Calculations on the reaction CrO(OH)(g) → Cr(OH)(g) + O(g) with r2SCAN-D4//ωB97X-D3(BJ) (remark: not checked against measurements) yield a bond dissociation energy D_0 of 5.62 eV.
With r2SCAN-D4//ωB97X-D3(BJ), we obtain for the reaction InCl(NH₂)₂(g) → In(NH₂)₂(g) + Cl(g) (remark: not checked against measurements) a bond dissociation energy D_0 of 3.95 eV.
With PBE0-D3(BJ)//ωB97X-D3(BJ), we obtain for the gas-phase dissociation Si(OH)2(OMe)2 → Si(OH)(OMe)2 + OH (remark: not checked against measurements) a bond dissociation energy D_0 of 5.63 eV.
Calculations on the gas-phase dissociation SeHEt → SeEt + H with CCSD(T)//ωB97X-D3(BJ) (remark: not checked against measurements) yield a bond dissociation energy D_0 of 3.21 eV.